Calculated properties

With r2SCAN+rVV10, we obtain for an SnS-type monolayer of SnSe (at +2% biaxial strain, uniform polarization reversal at fixed lattice, s is the path length over all atoms) (remark: not checked against measurements) a ferroelectric displacement of the metal ions along armchair at s = 0.14 Å of 0.37 Å, a ferroelectric displacement of the metal ions along armchair at s = 0.31 Å of 0.26 Å, a ferroelectric displacement of the metal ions along armchair at s = 0.51 Å of 0.10 Å, a ferroelectric displacement of the metal ions along armchair at s = 0.63 Å of 0.05 Å and a ferroelectric displacement of the metal ions along armchair at s = 0.8 Å of 0.00 Å.